free-standing rs-GaN(100) (bulk space group Fm-3m, thickness of 8 cation layers) (3 adsorbed H<sub>2</sub>O per face in a 2×2 cell (36 Å²)) was studied in r2SCAN+rVV10 (remark: not checked against measurements; it may have no barrier to the lower form; only metastable), where its mean surface M–(μ_4-O) bond distance equals 2.09 angstrom, its mean Bader charge of 4-coordinate oxygen at the surface equals -1.34 e, its average M–OH bond length for surface OH coordinated to 1 cation equals 1.84 angstrom and its mean QTAIM charge of surface OH with 1 nearest-neighbour cation equals -0.67 e.